{"compound": "aqueous-phase ligand exchange between [Ge(C2H3O2)(OH)3(H2O)] and C2H4O2 yielding [Ge(C2H3O2)(C2H4O2)(OH)3] + H2O", "system": "ligand, in any protonation state: acetate", "method": "PBE0-D3(BJ)/SMD//B3LYP-D4 with no outer waters", "remark": "not checked against measurements, and ωB97M-V/SMD's mean absolute error on binding constants is 8.1 log units", "log Keq at 25 °C": 0.5}
{"compound": "aqueous-phase ligand exchange between [Hf(OH)4(H2O)2] and C2H5NO2 yielding [Hf(C2H4NO2)(OH)3(H2O)2] + H2O", "system": "ligand, in any protonation state: acetohydroxamate", "method": "ωB97M-V/SMD//B3LYP-D4 with 12 explicit outer waters", "remark": "not checked against measurements, and ωB97M-V/SMD's mean absolute error on binding constants is 1.8 log units", "log Keq at 25 °C": 7.9, "standard-state reaction Gibbs free energy (25 °C) [kJ/mol]": -44.9}
{"compound": "reaction [MoO4]²⁻ + C4H6O6 ⇌ [MoO2(C4H3O6)(OH)(H2O)]²⁻ in aqueous solution", "system": "ligand, in any protonation state: L-tartrate", "method": "ωB97M-V/SMD//B3LYP-D4 with 12 explicit outer waters", "remark": "not checked against measurements, and ωB97M-V/SMD's mean absolute error on binding constants is 1.8 log units", "log Keq at 25 °C": 7.6, "standard-state reaction Gibbs free energy (25 °C) [kJ/mol]": -43.4}
{"compound": "aqueous equilibrium [HfCl(OH)(H2O)6]²⁺ + Cl⁻ + H⁺ ⇌ [HfCl2(H2O)5]²⁺ + 2 H2O", "method": "ωB97M-V/C-PCM//B3LYP-D4 with no outer waters and a literature proton hydration energy", "remark": "not checked against measurements, and ωB97M-V/SMD's mean absolute error on binding constants is 8.1 log units", "log Keq at 25 °C": -7.2}